When orthorhombic ZnGeN2 in Pna2_1 is calculated with r²SCAN, the ΔE_f is -0.3 eV/atom.
We ran r²SCAN on Cs2PdBi2 in Cmcm and found that its ΔE_f is -0.5 eV/atom.
When tetragonal PrCrO4 in I4_1/amd is calculated with HSE06, the ΔE_f is -2.5 eV/atom.
When NaAsF6 in Fm-3m is calculated with r²SCAN, the ΔE_f is -2.6 eV/atom.
When cubic Hf2TcCo in Fm-3m is calculated with r²SCAN, the ΔE_f is -0.5 eV/atom.
When tetragonal LaNbSi in P4/nmm is calculated with r²SCAN, the ΔE_f is -0.6 eV/atom.
We ran r²SCAN on La2PtGe3 in P-3m1 and found that its ΔE_f is -1.1 eV/atom.
When hexagonal InTi4N3 in P6_3/mmc is calculated with r²SCAN, the ΔE_f is -1.6 eV/atom.
When GaAlSb2 in R3m is calculated with r2SCAN+rVV10, the ΔE_f is -0.2 eV/atom.
We ran PBEsol on cubic Y6Ga2N in Fm-3m and found that its ΔE_f is -0.7 eV/atom.
We ran r²SCAN on orthorhombic Li3AgCl4 in Pmn2_1 and found that its ΔE_f is -1.7 eV/atom.
We ran r²SCAN on chalcopyrite CuGaSe2 and found that its ΔE_f is -0.6 eV/atom. When it is measured, the formation enthalpy is -316.6 kJ/mol.
We ran r²SCAN on Ba2CaO3 in Fddd and found that its ΔE_f is -2.8 eV/atom.
When monoclinic Na2S4O6·2H2O in C2 is calculated with r²SCAN, the ΔE_f is -1.3 eV/atom. Experiment gives Na2S4O6(H2O)2 (phase not stated) a formation enthalpy of -550 kcal/mol (298 K).
When tetragonal HfCu4Si2 in P4_2/mnm is calculated with r²SCAN, the ΔE_f is -0.3 eV/atom.
When hexagonal ScIr3B2 in P6/mmm is calculated with r²SCAN, the ΔE_f is -0.7 eV/atom.